According to r2SCAN ΔSCF on r2SCAN+rVV10 geometries, a surface Zr atom (bonded to 6 O, and to Cl of the adsorbate; 1.3 Å below the adsorbate-free surface's top heavy atom) beside reacted HCl (split into Cl (on Zr) and H (on O)) on clean monoclinic ZrO2(-111) surface (coverage 0.75 per nm²) (remark: its lab check passed, but had no case like this; its calibration, in a metal, may not carry over; other products may be lower; less sure for a transition metal in a compound) has a BE(Zr 3d5/2) relative to E_vac of the surface prior to adsorption (single-line experimental calibration) of 186.80 eV.
According to PBEsol ΔSCF on r2SCAN+rVV10 geometries, a Zr atom (bonded to 4 N) of intact adsorbed Zr(NMe2)4 on clean Mo(110) (coverage 0.89 per nm²) (remark: its lab check passed, but had no case like this; its calibration, in a metal, may not carry over; less sure for a transition metal in a compound) has an E_B(Zr 3d5/2) (E_F = 0, calibrated to one experimental line) of 179.64 eV.
According to RPBE ΔSCF on r2SCAN+rVV10 geometries, a Zr atom (bonded to 4 N) of gaseous tetrakis(ethylmethylamido)zirconium (Zr(NEtMe)4) (isolated molecule) (remark: its lab check passed, but lacked some of these elements; its calibration, in a metal, may not carry over; less sure for a transition metal in a compound) has a Zr 3d5/2 core ionization energy (vacuum-level reference, calibrated using one measured peak) of 184.95 eV.
According to PBEsol ΔSCF on r2SCAN+rVV10 geometries, a Zr atom (bonded to 4 Br, and to 2 O of the surface) of intact adsorbed ZrBr4 on α-cristobalite SiO2(101) surface with 4.9 single silanol groups per nm² (coverage 0.61 per nm²) (remark: its lab check passed, but had no case like this; its calibration, in a metal, may not carry over; less sure for a transition metal in a compound) has a BE(Zr 3d5/2) relative to E_vac of the surface prior to adsorption (single-line experimental calibration) of 187.84 eV.
At the PBEsol ΔSCF on r2SCAN+rVV10 geometries level, a Zr atom (in Cl3Zr; bonded to 3 Cl, and to 3 O of the surface) of the adsorbed product of the step O-H* + ZrCl4 → O-ZrCl3* + HCl on hydroxylated (0001) surface of α-Al2O3 with a bridging OH density of 15.3 nm⁻² (coverage 0.73 per nm²) (remark: its lab check passed, but had no case like this; its calibration, in a metal, may not carry over; the product may have lower forms; less sure for a transition metal in a compound) shows a BE(Zr 3d5/2) relative to E_vac of the surface prior to adsorption (single-line experimental calibration) of 185.87 eV.
At the PBEsol ΔSCF on r2SCAN+rVV10 geometries level, a Zr atom (bonded to 4 O) of gaseous tetrakis(tert-butoxo)zirconium (Zr(OtBu)4) (isolated molecule) (remark: its lab check passed, but lacked some of these elements; its calibration, in a metal, may not carry over; less sure for a transition metal in a compound) shows a Zr 3d5/2 core ionization energy (vacuum-level reference, calibrated using one measured peak) of 186.13 eV.
According to PBEsol ΔSCF on r2SCAN+rVV10 geometries, a Zr atom (in C7H13N2Zr; bonded to 2 N and 5 C, and to N of the surface) of the adsorbed product of the step N-Zr(C5H5)(NMe2)2* + NH3 → N-Zr(C5H5)(NH2)(NMe2)* + HNMe2 (earlier: ZrCp(NMe2)3 binds at N-H and loses NMe2 as HNMe2) on β-Si3N4(0001) surface with 6.0 NH2 and 6.0 NH groups per nm² (coverage 0.67 per nm²) (remark: its lab check passed, but had no case like this; its calibration, in a metal, may not carry over; the product may have lower forms; less sure for a transition metal in a compound) has a BE(Zr 3d5/2) relative to E_vac of the surface prior to adsorption (single-line experimental calibration) of 184.31 eV.
At the PBEsol ΔSCF on r2SCAN+rVV10 geometries level, a Zr atom (bonded to 3 N and 5 C) of intact adsorbed ZrCp(NMe2)3 on OH-terminated m-HfO2(-111) (terminal OH: 2.3 nm⁻², bridging OH: 2.3 nm⁻²) (coverage 0.76 per nm²) (remark: its lab check passed, but had no case like this; its calibration, in a metal, may not carry over; less sure for a transition metal in a compound) shows a BE(Zr 3d5/2) relative to E_vac of the surface prior to adsorption (single-line experimental calibration) of 185.88 eV.
According to PBEsol ΔSCF on r2SCAN+rVV10 geometries, a Zr atom (bonded to 4 Cl, and to 2 O of the surface) of intact adsorbed ZrCl4 on bare a-InGaZnO4 surface (coverage 0.86 per nm²) (remark: its lab check passed, but had no case like this; one small patch, and a learned potential made the glass; its calibration, in a metal, may not carry over; less sure for a transition metal in a compound) has a BE(Zr 3d5/2) relative to E_vac of the surface prior to adsorption (single-line experimental calibration) of 187.86 eV.